Calculated properties

We ran r2SCAN on interstitial As in GaAl3P4 [P-43m] (an ordered alloy) (remark: the guest may have taken a host atom's site) and found that its Bader charge of the As atom (defect charge +4) is 0.36 e.

We ran r2SCAN on As on Mg's site in MgZnO2 [Pmc21] (an ordered alloy) and found that its Bader charge of the As atom (defect charge +3) is 2.82 e and its Bader charge of the As atom (defect charge +1) is 1.73 e.

We ran r²SCAN+rVV10 on As_Pb in rock-salt PbSe [Fm-3m] and found that its Bader charge of the As atom (defect charge +1) is 0.62 e.

When As_O in Zn2SnO4 [P4122] (site 8d, coordination Zn ×3, Sn ×1, d_avg = 2.04 Å) is calculated with r2SCAN (remark: this charge state isn't settled), the Bader charge of the As atom (defect charge +1) is -0.08 e.